DFT results

Crystal  Symmetry  System  Functional  Result
Sr2Bi2O2Se3  C2/m  (001)-plane biaxial strain: -1.5%  hybrid DFT (HSE06)  calculated bandgap energy 1.73 eV
Ba3GeS4  P4/mmm  -  BEEF-vdW  calculated direct gap E_g,dir 1.472 eV
Ba2CoAuN2  Pmmm  -  hybrid DFT (HSE06)  electronic DOS in a window of about ±0.4 eV centered on the Fermi energy 0.118 states/eV per atom; maximum site-projected spin moment 1.790 μ_B
CrRuIrGa  R3m  +1% strain applied along the [1-100] axis  PET-OMat-S (machine-learned potential)  E_strained − E_unstrained 1.229 meV/atom; stress along the uniaxial loading direction (positive for tension) 2.871 GPa